| formula | symmetry | theory | remark | lowest optical phonon at the zone centre (negative if imaginary) [cm⁻¹] |
|---|---|---|---|---|
| RuPt4Pd | P4/mmm | PET-OMat-S (machine-learned potential) | - | 56.96 |
| Ga6Te4SeS | Cm | MACE-MPA-0+D3(BJ) (machine-learned potential) | - | 36.41 |
| MoCu2Se4 | I-42m | rVV10 | - | 72.09 |
| PdIn2 | I4/mcm | MACE-MPA-0 (machine-learned potential) | - | 65.78 |
| ZnLaCa | I4mm | SevenNet-l3i5 (machine-learned potential) | - | 80.77 |
| La6Ru2Zn | C2/m | MACE-MPA-0 (machine-learned potential) | - | 18.82 |
| SnMnS4 | P2/m | DFT (LDA) | - | 106.5 |
| InCuAu3 | Pmmn | PET-MAD-S 1.6 (machine-learned potential) | - | 14.99 |
| VHf2S4Te2 | C2/m | rVV10 | - | 46.66 |
| GaIn2P2Sb | Cm | DFT-PBEsol | - | 45.36 |
| Co5IrSc6 | Cmmm | DFT-PBEsol | - | 112.1 |
| Zr3Fe2Si4 | C2/m | SevenNet-0 (machine-learned potential) | - | 74.84 |
| AgCu9 | P4/mmm | DFT-PBEsol | - | 53.83 |
| Ag2Y3Si4 | C2/m | PET-OMat-S (machine-learned potential) | - | 54.71 |
| Co7Ti2 | Fmmm | DFT-r2SCAN | doubtful | 95.10 |
| Ni5Ta | Cmmm | DFT-PBEsol | - | 151.7 |